DFT results

Compound, Symmetry, Theory, Result, experimental value
CrF6In, #148, r2SCAN+U, mass density 4.46 g/cc; decomposition energy (negative if stable) -3 meV per atom, -
RaWO4, I41/a, GGA-PBE, mass density 7.08 g/cc; atomization energy per atom 6.34 eV atom⁻¹, -
Al2BeCu2Zr, #65, r²SCAN, mass density 5.56 g/cc; atomization energy per atom 4.44 eV atom⁻¹; total density of states (TDOS) at E_F 0.28 per eV per atom, -
Au3Bi2Rb3, #166, r2SCAN+rVV10, mass density 7.95 g/cc; decomposition energy (negative if stable) -18 meV per atom; atomization energy per atom 2.79 eV atom⁻¹, -
HfClF3, Fmmm, r2SCAN+rVV10, mass density 5.01 g/cc; decomposition energy (negative if stable) 100 meV per atom; atomization energy per atom 5.66 eV atom⁻¹, -
HfMoO7Te, #156, r²SCAN, mass density 5.75 g/cc; decomposition energy (negative if stable) 62 meV per atom; atomization energy per atom 5.66 eV atom⁻¹, -
Hg2IO, #15, r2SCAN+rVV10, mass density 8.98 g/cc; decomposition energy (negative if stable) -4 meV per atom; atomization energy per atom 1.82 eV atom⁻¹, -
CrO6Pt2, #12, r2SCAN+U, mass density 9.17 g/cc; decomposition energy (negative if stable) 44 meV per atom; total density of states (TDOS) at E_F 0.44 per eV per atom, -
bismuth orthovanadate, #11, GGA-PBE, mass density 5.48 g/cc; decomposition energy (negative if stable) 18 meV per atom; atomization energy per atom 5.36 eV atom⁻¹, "BiVO4 (pucherite, Pbcn): density = 6.57 g/cm³"
Cd2Co2Hf4In3, #10, r²SCAN, mass density 10.73 g/cc; decomposition energy (negative if stable) 15 meV per atom; atomization energy per atom 4.28 eV atom⁻¹; total density of states (TDOS) at E_F 0.54 per eV per atom, -
SmTaO4, I41/amd, GGA-PBE, mass density 6.97 g/cc; decomposition energy (negative if stable) 81 meV per atom, SmTaO4 (C2/c): density = 8.55 g/cm³ (X-ray diffraction)
Br6LuNaRb2, #87, r2SCAN+rVV10, mass density 4.27 g/cc; decomposition energy (negative if stable) 5 meV per atom; atomization energy per atom 3.65 eV atom⁻¹, -
rubidium hexafluoroniobate(V), #225, GGA-PBE, mass density 2.23 g/cc; atomization energy per atom 5.03 eV atom⁻¹, -
Br4CdFe, #166, r2SCAN+rVV10, mass density 5.02 g/cc; decomposition energy (negative if stable) 15 meV per atom; atomization energy per atom 2.89 eV atom⁻¹, -
LiPdScSn, #216, GGA-PBE, mass density 6.60 g/cc; decomposition energy (negative if stable) -82 meV per atom; atomization energy per atom 3.94 eV atom⁻¹, -
Tl2BrCl, Pmn21, r2SCAN+rVV10, mass density 6.99 g/cc; decomposition energy (negative if stable) 17 meV per atom; atomization energy per atom 2.94 eV atom⁻¹, -